Computed values

- In4AlPAs4 in R3m: PET-OMat-S (machine-learned potential) bulk modulus B 53 GPa
- YRbO2 in P63/mmc: RS-DDH theoretical electronic band gap 6.25 eV